Simulation summary

- CaCu$_2$S$_2$ (calcium copper sulfide) (P$\bar{3}$m1): DFT (r2SCAN) volumetric mass density 4.49 g/cc, decomposition energy ΔE$_d$ (compound minus competing phases) 17 meV/atom, cohesive energy E$_c$ 4.26 eV/atom